At the Stillinger-Weber (force field) level, the (010) surface of Zn$_3$S$_2$Se (Imm2, No. 44) (11.6 Å thick film) shows a surface energy per unit area of 1.14 J/m². At the LDA level, the (100) surface of sodium aurate (C2/m, No. 12) (11.9 Å thick film) (remark: doubtful: it includes the strain energy of another functional's geometry) shows a surface energy per unit area of 0.35 J/m². According to PET-OMat-S (machine-learned potential), the (100) surface of gamma-MoNi$_3$ (6.2 Å thick film) has a surface energy per unit area of 2.39 J/m². According to MACE-MPA-0 (machine-learned potential), the (11$\bar{2}$0) surface of LiGaAsI (R3m, No. 160) (12.4 Å thick film) has a surface energy per unit area of 0.30 J/m².